formula; symmetry; case; theory; remark; result
diffusion of the pair of substitutional Mn and a vacancy on Si sites in bulk C11b MoSi2; -; -; RPBE; not checked against measurements; migration barrier 0.68 eV
rutile TiO2; P42/mnm; Tc on Ti's site, net spin 2 μB at charge -1 and 3 μB at charge -2; HISS; "a lower electronic state was found; depends on the cell's size; the host also self-traps holes; such values missed their lab check"; emission width at 0 K (hole capture at charge -2) 0.64 eV
cubic yttrium sesquioxide; -; Taᵢ diffusion, path: the lowest for long-range travel, charge +2; GGA-PBEsol; "a change of spin could lower the barrier; the supercell may bias an open shell's anisotropy; not checked against measurements"; "lowest principal value of the saddle's elastic dipole less the ground state's orientation average (positive if it expands the crystal) -11.5 eV; middle principal value of the saddle's elastic dipole less the ground state's orientation average (positive if it expands the crystal) 0.1 eV; highest principal value of the saddle's elastic dipole less the ground state's orientation average (positive if it expands the crystal) 13.3 eV"
a-In-Ga-O (cation ratio In:Ga = 1:2); -; Ga atom (bonded to 5 O at 1.87 to 2.09 Å), defect-free, quenched sample 5; LAK on r²SCAN geometries; "such values missed their lab check; a learned potential made the glass"; quadrupole coupling C_Q of ⁷¹Ga 15.0 MHz
β-PbF₂(111) slab; -; reaction Pb* + F* + SiCl4(g) → PbCl* + SiFCl3(g) at a top Pb atom (originally bonded to 7 F), 1.35 nm² cell; r²SCAN+rVV10; "not checked against measurements; may include a rearrangement of the surface"; reaction energy of the ligand's uptake -0.98 eV
the first transition state in the aqueous oxidation of the Ge-Ge bond of Ge(OH)3-GeH3 (a cluster model of germanium) by H2O2 with HCl; -; "3 further explicit waters, etchant at 1 mol/L, its parts already together, multistep oxidation; at this point: Ge-Cl forms and Ge-Ge breaks"; B3LYP-D4/C-PCM; -; "Ge-Ge distance (bond to the leaving group) 2.578 Å; magnitude of the imaginary frequency 51 cm-1"
reaction MoCp(CO)* → Mo(CO)* + (Cp)* on Mo(111); -; -; harmonic transition-state theory on optB88-vdW//rev-vdW-DF2; "the same calculation in rev-vdW-DF2 missed its lab check on barriers; an adsorbate's ring lies on the surface, and has nearly left its metal"; "log10 of the forward rate constant in s⁻¹ (200 °C) 5.4; log10 of the forward rate constant in s⁻¹ (300 °C) 6.7; log10 of the forward rate constant in s⁻¹ (400 °C) 7.6"
C_O + H near the interface of amorphous HfO₂ on amorphous In₃GaZn₂O₈; -; 0.5 Å into the amorphous In3GaZn2O8 from interface 1; r²SCAN; "one site in one model; the defect moves or rebonds away from this site; the passivant doesn't stay bonded at the defect; not checked against measurements"; passivation reaction energy (negative if exothermic) exchanging atoms with H2 molecules (Fermi level at mid-gap of amorphous In3GaZn2O8) -0.71 eV
gas-phase protolysis SiH(N(CH3)2)3 + HBr → SiHBr(N(CH3)2)2 + HN(CH3)2; -; -; PBE0-D3(BJ)//ωB97X-D3(BJ); -; reaction enthalpy at 298 K -41.6 kJ/mol
amorphous Si₂N₂O terminated with 1.7 NH₂, 3.4 OH and 3.4 NH per nm²; -; "surface O atom (bonded to H and Si, and to Al of the adsorbate; donating an H bond to N; 0.9 Å below the adsorbate-free surface's top heavy atom) beside intact adsorbed AlMe3, coverage 0.85 per nm²"; r²SCAN ΔSCF on r²SCAN+rVV10 geometries; "its lab check passed, but had no case like this; one small patch, and a learned potential made the glass; the surface is metastable, as it has a lower form"; "core-level O 1s binding energy (from the vacuum level of the adsorbate-free surface, calibrated to one measured line) 537.74 eV; core-level O 1s binding-energy shift (relative to the substrate's own line) 1.39 eV; initial-state part of the O 1s shift (relative to the substrate's own line) 0.98 eV; final-state (screening) part of the O 1s shift (relative to the substrate's own line) 0.41 eV"
4H-carborundum; P6₃mc; Ga_Si–Hᵢ center, in its lowest form at each charge; DD-r²SCAN; not checked against measurements; "lowest principal value of the elastic dipole (positive if it expands the crystal) (charge 0) 6.9 eV; middle principal value of the elastic dipole (positive if it expands the crystal) (charge 0) 11.3 eV; highest principal value of the elastic dipole (positive if it expands the crystal) (charge 0) 14.5 eV"
OH-terminated α-cristobalite SiO₂(101), 4.9 single SiOH/nm²; -; "reaction O-Fe(iPr-amd)* + NH3 → O-Fe(NH2)* + HiPr-amd (co-reactant's ligand exchange; following O-H* + Fe(iPr-amd)2 → O-Fe(iPr-amd)* + HiPr-amd; the grafted Fe is bonded to one O and one OH of the surface; iPr-amd = N,N'-diisopropylacetamidinato), 1.63 nm² cell"; transition-state theory on ωB97M-V//r²SCAN+rVV10; "r2SCAN+rVV10 missed its lab check on barriers; the products lie above the transition state"; "log10 of the rate of crossing the barrier in s⁻¹ (from the gas at 1 Torr, per free site, 200 °C) 2.2; log10 of the rate of crossing the barrier in s⁻¹ (from the gas at 1 Torr, per free site, 300 °C) 2.2; log10 of the rate of crossing the barrier in s⁻¹ (from the gas at 1 Torr, per free site, 400 °C) 2.2; log10 of the rate constant of crossing the barrier in s⁻¹ (from the adsorbed state, 100 °C) 0.9; log10 of the rate constant of crossing the barrier in s⁻¹ (from the adsorbed state, 200 °C) 3.3; log10 of the rate constant of crossing the barrier in s⁻¹ (from the adsorbed state, 300 °C) 4.8"
a-In-Ga-O (cation ratio In:Ga = 2:1); -; "O atom (bonded to 2 In and 2 Ga; 3.61 Å from the defect) at an O vacancy (charge 0; the missing O was bonded to 2 In and 2 Ga; nearest metals In at 1.8 Å, Ga at 1.8 Å, In at 2.1 Å, Ga at 2.3 Å and Ga at 3.7 Å)"; r²SCAN; "not checked against measurements; a learned potential made the glass; with the core hole its sign may differ"; "initial-state O 1s binding-energy shift (relative to its element's mean in the defect-free film) 0.37 eV; initial-state O 1s binding-energy shift (relative to the same atom without the defect) -0.23 eV"
cyclo[CCH₂CH₂CHCHCH₂CH₂CH]* → cyclo[CCH₂CHCHCHCH₂CH₂CH]* + H* on Al/Cu-terminated θ-CuAl₂(101); -; -; RPBE//rev-vdW-DF2; not checked against measurements; reaction energy (each species adsorbed separately) 0.51 eV
protolytic elimination of HBr from W(CH₃O)₂Br₃ + CH₃OH to form W(CH₃O)₃Br₂ in the gas phase; -; -; ωB97X-D3(BJ); -; "activation entropy at 298 K and 1 bar (from separated reactants, doublet path) -171.8 J/(mol K); zero-point contribution to the activation enthalpy (from separated reactants, doublet path) -6.6 kJ/mol"
F⁻-induced Ge–O bond scission of GeH₃-OH in water; -; 3 further explicit waters, etchant at 1 mol/L, associative path; PBE0-D3(BJ)/SMD//B3LYP-D4; "this method missed its lab check; no saddle was found, so a constrained structure stands in for it; in ωB97M-V/SMD it lies below a neighboring minimum, so is no barrier from that side; a structure keeps a stray imaginary mode"; Gibbs energy of the second transition state relative to the separated reactants (Ge-O breaks and H transfer, 25 °C) 79.9 kJ/mol
zinc-blende GeSi; -; Cd_Si defect, ordered model, charge -2, no free-carrier scattering, 1e20 defects/cm³; HSE06 (partly with r²SCAN force constants) + T-matrix and Boltzmann transport; "the same calculation in r2SCAN missed its lab check on dopants that give free carriers; the real, disordered material conducts heat much less well"; "reduction of the lattice thermal conductivity at 300 K 68 %; added thermal resistivity at 300 K 16 m K/kW"
dimerized Si(100)-(2×1) with one terminal Si-Br bond per dimer atom; -; etch step (*Si)2(*SiBr)SiBr + HF(g) → (*Si)2SiBrF + *SiHBr (HF breaking the Si-Si dimer bond), 1.18 nm² cell; transition-state theory on r²SCAN+rVV10; this method missed its lab check on barriers; "log10 of the rate of crossing the barrier in s⁻¹ (from the gas at 1 Torr, per free site, 25 °C) -24.7; log10 of the rate of crossing the barrier in s⁻¹ (from the gas at 1 Torr, per free site, 250 °C) -12.8; log10 of the rate of crossing the barrier in s⁻¹ (from the gas at 1 Torr, per free site, 600 °C) -6.4; log10 of the rate constant of crossing the barrier in s⁻¹ (from the adsorbed state, 25 °C) -18.6; log10 of the rate constant of crossing the barrier in s⁻¹ (from the adsorbed state, 250 °C) -5.1"
bare Rh(111); -; "reaction NH2* → NH* + H* (ligand's decomposition on a metal; following NH3 → NH2* + H), 0.99 nm² cell"; transition-state theory on RPBE//r²SCAN+rVV10; "not checked against measurements; its electronic state is in doubt; r2SCAN+rVV10's magnetism here may be an artefact"; "log10 of the rate constant of crossing the barrier in s⁻¹ (100 °C) 1.0; log10 of the rate constant of crossing the barrier in s⁻¹ (200 °C) 3.6; log10 of the rate constant of crossing the barrier in s⁻¹ (300 °C) 5.3; log10 of the rate constant of crossing the barrier in s⁻¹ (400 °C) 6.4"
a-In-Zn-O (cation ratio In:Zn = 2:1); -; "Zn atom (bonded to 4 O; 2.08 Å from the defect) at an O vacancy (charge 0; the missing O was bonded to 2 In and 1 Zn; nearest metals In at 1.5 Å, In at 1.9 Å, Zn at 2.1 Å, Zn at 3.6 Å and In at 3.6 Å)"; r²SCAN; "such values missed their lab check; a learned potential made the glass; includes a lasting rearrangement of the glass"; "quadrupole coupling C_Q of ⁶⁷Zn -20.2 MHz; field-gradient asymmetry η 0.56"
a bilayer of α-In2Se3-type In2S3 (fourfold side up) on α-In2Se3-type In2S3 (fourfold side down) in AbBcA BaCcB stacking; -; under a vertical pressure of 4 GPa, sites lettered from the bottom, anions in capitals; LDA; "not checked against measurements; a layer's own planes slip at some shifts, so it may keep its form only by symmetry"; "interlayer spacing between the facing atomic planes 2.386 Å; electrostatic potential step (vacuum above minus below) 38.1 mV; interlayer shear mode of rigid layers 27.2 cm-1; interlayer breathing mode of rigid layers 46.2 cm-1; mean electrostatic potential at the upper layer's atoms minus the lower's 36.8 mV"
an O dangling bond (backed by one Si) near the interface of amorphous SiO2 on monolayer MoS2; -; 1.1 Å into the amorphous SiO2 from interface 1; HISS; "one site in one model; one charge is only metastable; the same calculation in HSE06 missed its lab check"; transition level above valence band of monolayer MoS2 (0/-1) -0.07 eV
protolytic elimination of CH₄ from SiH(CH₃)₃ + H₂ to form SiH₂(CH₃)₂ in the gas phase; -; -; ωB97X-D3(BJ); -; "Si-H distance (new bond in the first product) 1.49 Å; Si-H Mayer bond order (new bond in the first product) 0.95; Hirshfeld charge on the Si in the first product 0.34 e; H-C distance (new bond in the second product) 1.10 Å; H-C Mayer bond order (new bond in the second product) 1.00"
a-Ga-Zn-O (cation ratio Ga:Zn = 1:5); -; "Zn atom (bonded to 4 O; 3.14 Å from the defect) at an O vacancy holding one H (charge +1; as H on metal; the missing O was bonded to 4 Zn; nearest metals Zn at 1.8 Å, Zn at 1.9 Å, Zn at 2.6 Å, Zn at 2.7 Å and Zn at 3.1 Å)"; LAK on r²SCAN geometries; "such values missed their lab check; a learned potential made the glass"; quadrupole coupling C_Q of ⁶⁷Zn 29.3 MHz